Computed values

With MACE-MPA-0 (machine-learned potential), we obtain for BaSr3Ir2O9 (space group P-3m1) (remark: doubtful: the cell and its end members may not have kept one structure) an energy of mixing ΔE_mix (reference states: Ba4Ir2O9 and Sr4Ir2O9, both in space group P-3m1) of 36.86 meV/atom.